Compound & Case & Functional & Remark & Cu 2p3/2 binding energy (referenced to the Fermi level, calibrated to one measured line) [eV] & Cu 2p3/2 binding energy shift relative to the substrate peak [eV] & Initial-state contribution to the substrate-referenced copper 2p3/2 binding-energy shift [eV] & Final-state contribution to the Cu 2p3/2 core-level shift relative to the substrate peak [eV] \\
\hline
bare Cu(111) & surface Cu atom (bonded to 9 Cu, and to La of the adsorbate; level with the adsorbate-free surface's top heavy atom; one of 4 alike) beside reacted LaCp3 (split into C10H10La (on Cu) and C5H5 (on Cu)), coverage 1.14 per nm² & r2SCAN ΔSCF on r2SCAN+rVV10 geometries & its lab check passed, but had no case like this; other products may be lower & 932.64 & -0.17 & -0.22 & 0.05 \\